{"formula": "V5B2Si T2 phase", "xc": "DFT (LDA)", "electronic DOS in a window of about ±0.4 eV centered on the Fermi energy [states/eV per atom]": 0.464}
{"formula": "ScGaN2", "sg": "No. 123", "case": "+4.5% (001) biaxial strain", "xc": "DFT-PBE", "E_strain [meV per atom]": 38.56, "average of the two in-plane principal stresses (tension taken as positive) [GPa]": 11.44}